## gas-phase reaction Bi(NEtMe)3 → Bi(NHMe)(NEtMe)2 + C2H4
ωB97M(2)//PBE0-D3(BJ) results
remark: not checked against measurements
HTS − H_reactants at 298 K, single step: 254.8 kJ/mol